When ordered Al0.5Ga0.5P (space group P3m1) is calculated with PBEsol, the D_calc is 3.245 g/cm3, the mean nearest-neighbor separation is 2.359 Å, the lattice parameter a is 3.847 Å, the lattice constant c is 6.334 Å and the P-site bond length averaged over the 4 nearest neighbours is 2.362 Å.

When WMo2N3 (space group P63/mmc) is calculated with PBE (remark: doubtful: it includes the strain energy of another functional's geometry), the relative energy E_rel (reference: P-3m1 ordering) is -0.305 meV/atom.

When Nb3Mo3PtAl (space group R3) (uniaxial [0001] strain of +1%) is calculated with PBE, the lattice parameter a is 7.180 Å, the lattice constant c is 8.866 Å, the D_calc is 9.926 g/cm3, the mean nearest-neighbor separation is 2.598 Å, the shortest center-to-vertex distance in the Mo coordination polyhedron is 2.525 Å and the longest Mo bond length in the first coordination shell is 3.151 Å.

We ran AM05 on BaSrRu2O6 (space group Imm2) (uniaxial [010] strain of +1.5%) and found that its net magnetic moment μ is 0.23 μ_B/atom.

When LiGaGe (space group P63mc) ((0001)-plane biaxial strain: -1%) is calculated with PBEsol, the strain along the (0001) plane normal is 0.400 %.

As measured, Ni (Fm-3m) has a saturation moment per atom of 0.616 μB (extrapolated to 0 K). We ran AM05 on fcc Ni (FM) and found that its net magnetic moment μ is 0.64 μ_B/atom.

When Au2As2S3TeSe2 (space group Cm) (constrained to the Ag2As2S3TeSe2 lattice) is calculated with PBE+rVV10L, the average DOS within approximately ±0.2 eV of the Fermi level is 0.327 states/eV per atom.

We ran r²SCAN+D3(BJ) on AgCuIn4 (space group I422) (uniaxial [001] strain of +2%) (remark: doubtful) and found that its strain-induced change in total energy is 1.255 meV/atom.